DFT results

Formula, Space group, Case, Method, Result
Ni-Rh-Cu compound Ni4Rh3Cu, No. 139, -, r2SCAN, magnitude of the Cu quadrupole coupling constant 7.22 MHz; highest nuclear quadrupole resonance frequency of copper 3.61 MHz
F7SbXe, No. 14, -, r2SCAN+rVV10, 5s orbital population per Sb atom (occupied states) 0.6; DOS-weighted average of E − E_VBM over occupied Sb 5s states -7.39 eV; 5p orbital population per Sb atom (occupied states) 0.8; DOS-weighted average of E − E_VBM over occupied Sb 5p states -4.04 eV; 5p orbital population per Xe atom (occupied states) 4.6; DOS-weighted average of E − E_VBM over occupied Xe 5p states -1.65 eV
Ba-Sr-Zn compound Ba2Sr2Zn3, No. 166, -, r2SCAN, V/N 36.1 Å3/atom
calcium magnesium antimonide (Ca3Mg2Sb4), No. 12, -, r2SCAN+rVV10, K0 39 GPa
NaHf2N3, Cmcm, -, r2SCAN, mh* (∥ c) 0.21 m_0; mh* (∥ b) 0.27 m_0; mh* (∥ a) 27 m_0
Co2FeGeO6, No. 146, -, r2SCAN+U, largest spin magnetic moment in an atom-centered sphere 3.92 Bohr magnetons
La-Y-Ga compound LaYGa3, No. 63, -, r2SCAN, partial DOS of La 5d states at EF per eV and La atom 0.66; partial DOS of La 4f states at EF per eV and La atom 0.045; partial DOS of Y 4d states at EF per eV and Y atom 0.68; partial DOS of Ga 4s states at EF per eV and Ga atom 0.008; partial DOS of Ga 4p states at EF per eV and Ga atom 0.16
1T-niobium diselenide, No. 164, -, r2SCAN+rVV10, 4d orbital population per Nb atom (occupied states) 4.1; 4p orbital population per Se atom (occupied states) 4.3; DOS-weighted average of E − EF over occupied Se 4p states -3.50 eV
Fe-Cu-Zn compound Fe4CuZn4, No. 139, -, r2SCAN, imaginary dielectric function ε2 (interband only) at 3 eV 11; imaginary dielectric function ε2 (interband only) at 5 eV 8.5
yttrium scandium platinum silicide (Y2ScPt3Si4), No. 115, -, r2SCAN, D(EF) 0.33 per eV per atom
barium selenite, No. 11, -, r2SCAN, density-of-states mass of conduction electrons 2.2 m_0; effective density of states for electrons at T = 300 K 8.2e+19 cm⁻³; E_CB2 − E_CB1 0.19 eV; hole mass 2.3 m_0; density of states effective mass of holes 3.8 m_0; effective valence band density of states (300 K) 1.9e+20 cm⁻³
Hf-Ni compound HfNi3, No. 166, -, r2SCAN, color coordinate L* 81; CIELAB a* 0.00; CIE b* -3; chroma C* 3
Mg4Ag2Au, R-3m, -, r2SCAN, mean Bader charge on magnesium atoms 1.51 e; mean Bader charge on silver atoms -1.95 e; mean Bader charge on gold atoms -2.16 e
francium palladium fluoride (Fr2PdF5), No. 123, -, r2SCAN, shortest Pd–F distance 1.96 Å; shortest Fr–F distance 3.20 Å
ErScS3, Pnma, -, r2SCAN, CBM effective mass 1.10 m_0
Ag2AsKO4, No. 121, -, r2SCAN, ΔE(VB1–VB2) 1.02 eV
Ba2ClFO, No. 156, -, r2SCAN with spin–orbit coupling, VB spin splitting 5 meV; k-linear spin-splitting coefficient of the valence band 0.08 eV Å; energy separation of the spin-split conduction bands 0.00 meV
SrSb, P-62m, -, HSE06, theoretical minimum vertical gap between the valence and conduction bands 1.36 eV; theoretical band-gap energy (incl. SOC) 0.11 eV; theoretical min. direct gap (incl. SOC) 1.21 eV
La-Zr-Ta-Ir compound LaZrTaIr2, No. 119, 193Ir Mössbauer spectrum, r2SCAN, "δIS (Ir, rel. to Ir metal) 2.63 mm/s"
lithium barium copper oxide (LiBa2Cu3O6), No. 69, -, r2SCAN, electron effective mass along the c axis 0.81 m_0; electron effective mass along [010] 1.6 m_0; electron effective mass along a 33 m_0
NiO24P6W3, No. 1, -, r2SCAN+U, mean Bader charge on nickel atoms 1.51 e; mean Bader charge on tungsten atoms 3.15 e; mean Bader charge on phosphorus atoms 3.90 e; mean Bader charge on oxygen atoms -1.43 e
C4Cs2N4Pt, No. 74, -, r2SCAN, mean Bader charge on cesium atoms 0.91 e; mean Bader charge on platinum atoms 0.63 e; mean Bader charge on carbon atoms 0.85 e; mean Bader charge on nitrogen atoms -1.46 e
potassium barium niobium oxide (KBa2Nb3O10), No. 123, -, r2SCAN with spin–orbit coupling, VB spin splitting 0.00 meV; k-linear spin-splitting coefficient of the valence band 0.00 eV Å; energy separation of the spin-split conduction bands 0.00 meV; CB spin-splitting coefficient α 0.00 eV Å
thallium gadolinium iodide (Tl3GdI6), No. 5, -, r2SCAN+rVV10 shifted to the HSE06 gap, direct-transition absorption onset at α = 1 × 10⁴ cm⁻¹ 4.33 eV; theoretical absorption onset relative to the band gap 1.04 eV; direct-transition absorption onset at α = 10 × 10⁴ cm⁻¹ 4.59 eV; coefficient of direct absorption for 589 nm light 0.00 per μm; photovoltaic efficiency limit of a 0.5 μm film from direct optical transitions 0.2 %
Nb2Mn3Ni, P63/mmc, -, r2SCAN, mean Bader charge on niobium atoms 0.67 e; mean Bader charge on manganese atoms -0.14 e; mean Bader charge on nickel atoms -0.93 e
Sc-Pt-Al compound Sc4Pt5Al, No. 123, -, r2SCAN, imaginary dielectric function ε2 (interband only) at 0.5 eV 62; imaginary dielectric function ε2 (interband only) at 0.75 eV 51; imaginary dielectric function ε2 (interband only) at 1 eV 20; imaginary dielectric function ε2 (interband only) at 1.25 eV 13; imaginary dielectric function ε2 (interband only) at 1.5 eV 12; imaginary dielectric function ε2 (interband only) at 2 eV 9.8
Mo-Mn-Al compound MoMn4Al, No. 216, -, r2SCAN, shear modulus μ 78.0 GPa; Young's modulus E 183 GPa; Poisson's coefficient ν 0.17; ρ 7.11 g/cc; bulk modulus 92.6 GPa; elastic anisotropy (universal index) 0.03
Rb2PaCl6, P-3m1, -, r2SCAN+rVV10, zz component of the Rb electric-field-gradient tensor in its principal axis system -1.11 ×10²¹ V/m²; EFG asymmetry parameter η at the Rb site 0.00; magnitude of the Rb quadrupole coupling constant 3.57 MHz; highest nuclear quadrupole resonance frequency of rubidium 1.78 MHz; zz component of the Cl electric-field-gradient tensor in its principal axis system 2.52 ×10²¹ V/m²; EFG asymmetry parameter η at the Cl site 0.66
monoclinic praseodymium titanate, -, -, r2SCAN, C46 1.3 GPa
cesium rubidium technetium oxide (CsRbTc2O8), No. 166, -, r2SCAN, magnitude of the Rb quadrupole coupling constant 24.8 MHz; highest nuclear quadrupole resonance frequency of rubidium 12.4 MHz; zz component of the Tc electric-field-gradient tensor in its principal axis system -0.38 ×10²¹ V/m²; EFG asymmetry parameter η at the Tc site 0.00; magnitude of the Tc quadrupole coupling constant 1.20 MHz; highest nuclear quadrupole resonance frequency of technetium 0.199 MHz
Cs2AgBiCl6 double perovskite, Fm-3m, -, r2SCAN shifted to the HSE06 gap with spin–orbit coupling, coefficient of direct absorption for 589 nm light 0.00 per μm; photovoltaic efficiency limit of a 0.5 μm film from direct optical transitions 5.2 %
iron titanium oxide (Fe9Ti7O24), No. 1, -, r2SCAN+U, hole effective mass at 10° from the a axis 22 m_0